Calculated properties

Within r2SCAN+rVV10, a neutral Pt antisite on the Si site (site 1 of 3) in La2Pt3AuSi4 (space group #115) (simulation box of 30 atoms) is found to have a near-Fermi-level density of states (DOS, window half-width ≈ 0.4 eV) of 0.465 states/eV per atom.

The (100) surface of K3InBr4 (space group I4/mmm) (16.3 Å film) was studied in BEEF-vdW, where its conduction band minimum below the vacuum level equals 2.17 eV.